Si2ON2 (Cmc21), C on O's site, in the growth that favours it most; r2SCAN with HSE06 band edges; formation energy E_f of the defect with charge +2 for a Fermi level at the top of the valence band: 2.84 eV; formation energy E_f of the defect with charge +1 for a Fermi level at the top of the valence band: 3.31 eV; formation energy E_f of the defect with charge 0 for a Fermi level at the top of the valence band: 3.83 eV; formation energy E_f of the defect with charge -1 for a Fermi level at the top of the valence band: 7.30 eV; formation energy E_f of the defect with charge -2 for a Fermi level at the top of the valence band: 12.27 eV